| formula | symmetry | system | theory | remark | result |
|---|---|---|---|---|---|
| As$_{2}$O$_{3}$ | C2, No. 5 | two-dimensional (2D) nanosheet, 2-layer | HSE06+D3 | - | E$_{vac}$ − E$_{CBM}$ 1.6 eV |
| PtCaGe | P-62m, No. 189 | - | hybrid DFT (HSE06) | - | calculated band gap E$_{g}$ 0.0 eV |
| NiCoPt$_{2}$Pd | P4mm, No. 99 | - | DFT (r2SCAN) | - | total magnetic moment per atom 0.8 μ_B/atom |
| CoRbF$_{3}$ | P4/mmm, No. 123 | copper atom occupying a cobalt lattice site, on 1 of 6 sublattice sites | r2SCAN-L | doubtful: it includes the strain energy of another functional's geometry | substitution energy -0.2 eV |
| Pt4SSe5Te2 | P1 | neutral Pt-on-Te antisite (site 1 of 2), 24-atom cell | DFT (r2SCAN) | - | D(E) averaged from about 0.4 eV below to about 0.4 eV above E$_{F}$ 0.219 states/eV per atom |
| RhPS | P2$_{1}$3, No. 198 | - | DFT-PBEsol | - | median photon energy of the optical transitions 3.373 eV |
| Mn$_{3}$N$_{2}$ | P4/mmm, No. 123 | carbon atom occupying a nitrogen lattice site, on 1 of 16 sublattice sites | DFT (r2SCAN) | - | lattice parameter a 2.953 Å; unit-cell parameter c 12.09 Å; mean dopant-site bond length (CN = 6) 2.056 Å; relative change in volume per atom -0.348 % |
| In$_{3}$Cu (010) | P2$_{1}$/m, No. 11 | t$_{film}$ = 11.8 Å | DFT (r2SCAN) | - | work function Φ 4.1 eV |
| SnCdAg$_{2}$TeS$_{2}$Se | Cm, No. 8 | - | mBJ | doubtful | hole conductivity effective mass (directional harmonic mean) 0.433 mₑ |
| AlCoIrMg (110) | F-43m, No. 216 | t$_{film}$ = 12.6 Å | DFT-PBEsol | - | D(E) averaged from about 0.2 eV below to about 0.2 eV above E$_{F}$ 0.843 states/eV per atom; spin polarization near the Fermi level -36.03 %; largest local magnetic moment (spin contribution) 1.088 μ_B |
| RhCu2In | I-4m2 | - | DFT-PBEsol | - | θ$_{D}$ from the mean sound velocity 301.9 K |
| In$_{5}$N$_{2}$PAs$_{2}$ | Cm, No. 8 | - | DFT (r2SCAN) | - | lattice parameter a 6.779 Å; cell length b 20.17 Å; unit-cell parameter c 3.948 Å |